First-principles data

According to r²SCAN+rVV10, the band of the B-O stretch of O bonded to B and Si (mixed with the B-O stretch of O bonded to B and Hf; one mode per cell) at the reacting site after the step B-O-H* + HfCl4 → B-O-HfCl3* + HCl (earlier: BCl3 binds at O-H and loses Cl as HCl, then H2O replaces the grafted group's Cl with OH, releasing HCl (twice)) on α-cristobalite SiO2(101) with 4.9 single silanols per nm² (1.6 nm² cell) (remark: the product may have lower forms) has a bond length averaged over the stretching bonds of 1.348 Å, a Cartesian force constant of the bonded pair projected onto the bond axis of 30.7 eV/Å² and a contribution of the assigned motion to the band of 55 %.